First-principles data

| crystal | system | functional | result |
|---|---|---|---|
| [Y(C₂O₄)(H₂O)₇]⁺ cation in water | tricapped trigonal prismatic, singlet, ligand bound by 2 carboxyl O; ligand, in any protonation state: oxalate | ωB97M-V/SMD//B3LYP-D4 with no outer waters | energy of the highest occupied molecular orbital -9.694 eV; E(LUMO) (may correspond to a diffuse state) 0.408 eV; implicit solvation energy -610.4 kJ/mol; dipole moment relative to the centre of mass 32.29 D |
| [SbCl₄(H₂O)]- (solvent: water) | distorted SPY-5, singlet | ωB97M-V/SMD//B3LYP-D4 with no outer waters | energy of the highest occupied molecular orbital -8.723 eV; E(LUMO) (may correspond to a diffuse state) 0.324 eV; implicit solvation energy -233.5 kJ/mol; dipole moment relative to the centre of mass 7.81 D |
| [TeOF₆]²⁻(aq) | singlet complex with a pentagonal-bipyramidal structure | ωB97M-V/SMD//B3LYP-D4 with no outer waters | energy of the highest occupied molecular orbital -10.836 eV; E(LUMO) (may correspond to a diffuse state) -0.901 eV; implicit solvation energy -830.6 kJ/mol; dipole moment relative to the centre of mass 2.53 D |
| Ce(NO₃)(H₂O)₈²⁺ (aq) | capped square antiprismatic, doublet, ligand bound by 1 O; ligand, in any protonation state: nitrate | ωB97M-V/SMD//B3LYP-D4 with no outer waters | energy of the highest occupied molecular orbital -9.300 eV; E(LUMO) (may correspond to a diffuse state) 0.245 eV; implicit solvation energy -1065.0 kJ/mol; dipole moment relative to the centre of mass 27.06 D |
| [MnF₂(OH)(H₂O)]- (solvent: water) | distorted tetrahedral, sextet | ωB97M-V/SMD//B3LYP-D4 with no outer waters | energy of the highest occupied molecular orbital -8.645 eV; E(LUMO) (may correspond to a diffuse state) 0.706 eV; implicit solvation energy -338.7 kJ/mol; dipole moment relative to the centre of mass 8.69 D |
| aqueous NO3⁻ | singlet; ligand, in any protonation state: nitrate | ωB97M-V/SMD//B3LYP-D4 with no outer waters | energy of the highest occupied molecular orbital -9.760 eV; E(LUMO) (may correspond to a diffuse state) 1.329 eV; implicit solvation energy -255.6 kJ/mol; dipole moment relative to the centre of mass 0.00 D |
| [Ba(C₆H₅O₇)(H₂O)₅]- (solvent: water) | distorted dodecahedral, singlet, ligand bound by 1 alcohol OH and 2 carboxyl O, protonated at coordinated alcohol O; ligand, in any protonation state: citrate | ωB97M-V/SMD//B3LYP-D4 with no outer waters | energy of the highest occupied molecular orbital -9.364 eV; E(LUMO) (may correspond to a diffuse state) 0.393 eV; implicit solvation energy -548.6 kJ/mol; dipole moment relative to the centre of mass 33.67 D |
| [CeF₆]²⁻(aq) | octahedral coordination, spin singlet | ωB97M-V/SMD//B3LYP-D4 with no outer waters | energy of the highest occupied molecular orbital -11.858 eV; E(LUMO) (may correspond to a diffuse state) -0.401 eV; implicit solvation energy -788.1 kJ/mol; dipole moment relative to the centre of mass 0.03 D |
| [IrCl₂(H₂O)₄]⁺ cation in water | octahedral coordination, spin singlet | ωB97M-V/SMD//B3LYP-D4 with no outer waters | energy of the highest occupied molecular orbital -9.437 eV; E(LUMO) (may correspond to a diffuse state) 0.162 eV; implicit solvation energy -371.0 kJ/mol; dipole moment relative to the centre of mass 4.62 D |
| [Ta(C₃H₄O₃)(OH)₃(H₂O)](aq) | distorted octahedral, singlet, ligand bound by 1 alcohol O and 1 carboxyl O; ligand, in any protonation state: L-lactate | ωB97M-V/SMD//B3LYP-D4 with no outer waters | energy of the highest occupied molecular orbital -10.066 eV; E(LUMO) (may correspond to a diffuse state) 0.707 eV; implicit solvation energy -153.0 kJ/mol; dipole moment μ 10.22 D |
| [MoO₂(HPO₄)(OH)(H₂O)₂]- (solvent: water) | distorted octahedral, singlet, ligand bound by 1 phosphoryl O, protonated at phosphoryl O; ligand, in any protonation state: phosphate | ωB97M-V/SMD//B3LYP-D4 with no outer waters | energy of the highest occupied molecular orbital -10.163 eV; E(LUMO) (may correspond to a diffuse state) 0.170 eV; implicit solvation energy -308.9 kJ/mol; dipole moment relative to the centre of mass 7.53 D |
| C₂H₃N₃ in aqueous solution | singlet, protonated at ring N; ligand, in any protonation state: 1,2,4-triazole | ωB97M-V/SMD//B3LYP-D4 with no outer waters | energy of the highest occupied molecular orbital -10.079 eV; E(LUMO) (may correspond to a diffuse state) 1.347 eV; implicit solvation energy -46.5 kJ/mol; dipole moment μ 4.02 D |
| [GeCl₂(OH)₃]- (solvent: water) | singlet, trigonal-bipyramidal structure | ωB97M-V/SMD//B3LYP-D4 with no outer waters | energy of the highest occupied molecular orbital -10.202 eV; E(LUMO) (may correspond to a diffuse state) 0.520 eV; implicit solvation energy -221.3 kJ/mol; dipole moment relative to the centre of mass 2.37 D |
| C₃H₃NS in aqueous solution | singlet; ligand, in any protonation state: thiazole | ωB97M-V/SMD//B3LYP-D4 with no outer waters | energy of the highest occupied molecular orbital -9.382 eV; E(LUMO) (may correspond to a diffuse state) 1.013 eV; implicit solvation energy -18.1 kJ/mol; dipole moment μ 2.37 D |
| [VO₂(H₃SiO₄)(OH)]- (solvent: water) | tetrahedral, singlet, ligand bound by 1 O, protonated at O ×3; ligand, in any protonation state: silicate | ωB97M-V/SMD//B3LYP-D4 with no outer waters | energy of the highest occupied molecular orbital -10.374 eV; E(LUMO) (may correspond to a diffuse state) 0.655 eV; implicit solvation energy -283.5 kJ/mol; dipole moment relative to the centre of mass 6.42 D |
| aqueous [Ta(H3SiO4)(OH)4(H2O)] | distorted octahedral, singlet, ligand bound by 1 O, protonated at O ×3; ligand, in any protonation state: silicate | ωB97M-V/SMD//B3LYP-D4 with no outer waters | energy of the highest occupied molecular orbital -11.032 eV; E(LUMO) (may correspond to a diffuse state) 0.561 eV; implicit solvation energy -137.9 kJ/mol; dipole moment μ 8.94 D |